Calculated properties

When interstitial In in MoSi2 (I4/mmm) is calculated with RPBE on r2SCAN geometries (remark: not checked against measurements; may not be converged with the cell's size; a lower, disordered structure isn't counted; it pushes an atom of Si off its site), the solution energy (against bulk In) is 7.18 eV.
When Cd on Si's site in TiSi (Pnma) (rich limits set by the pure elements or spontaneous vacancies, ignoring other compounds) is calculated with optB86b-vdW on r2SCAN geometries (remark: not checked against measurements), the solution energy (Ti-rich, Cd from bulk Cd) is 1.02 eV and the solution energy (Si-rich, Cd from bulk Cd) is 2.56 eV.
When Ar at a vacancy trap on the Mo sublattice of Mo3Si (Pm-3n) (Ar at Mo vacancy, 10 Mo and 4 Si neighbours, vacancy formation included, Ar gas and elemental Mo references) is calculated with r2SCAN+rVV10 on rescaled r2SCAN geometries (remark: not checked against measurements), the solution energy (without zero-point energy) is 8.98 eV and the solution energy (with zero-point energy from r2SCAN) is 9.02 eV.
When Li on Al's site in V2AlC (P63/mmc) is calculated with PBEsol on r2SCAN geometries (remark: not checked against measurements), the solution energy (against bulk Li and bulk Al) is 1.33 eV.